Simulation summary

AMSET (on r2SCAN's bands) gives As16S17 (P1) an electron mobility in the photodiode of 12.0 cm²/(V s) and a mobility μp of holes in the photodiode material of 11.1 cm²/(V s).